When Tl₂CoBr₄ in P2₁/m, #11 is calculated with r2SCAN+U+rVV10, the pressure coefficient of the band gap dE_g/dP is -163 meV/GPa, the calculated band-gap deformation potential dE_g/d ln V is 2.76 eV, the calculated a_V (lowest direct gap) is 2.44 eV, the normalized volume derivative of the magnetic moment, (V/M)(dM/dV) is 0.03 and the bulk modulus under hydrostatic loading is 17.0 GPa.